Computed values

Crystal & Space group & Functional & Result \\
\hline
HfNiSi4 & C2/m & r²SCAN-L & DOS within ~0.4 eV of E$_F$ 0.366 states/eV per atom \\
SnMgO$_2$ & I4mm, No. 107 & MACE-MPA-0 (machine-learned potential) & mean atomic volume 17.5 Å^3/atom \\